Calculated properties

When tetragonal AgAl4 [No. 139] is calculated with r²SCAN, the wavelength (dip in reflectance) is 700 nm and the reflectance (dip in reflectance) is 80 %.